Calculated properties

CdGePSb in P1, no. 1, P1 ordered phase, 58% dissimilar pairs by DFT (PBEsol) -> cell volume per atom 26.3 Å³/atom